Calculated properties

Calculations on CsRbAgInCl₆ in F4̄3m with PBE+D3 (remark: doubtful: it includes the strain energy of another functional's geometry) yield an energy of mixing from Cs2AgInCl6 and Rb2AgInCl6 in the Fm-3m structure of -9.598 meV/atom.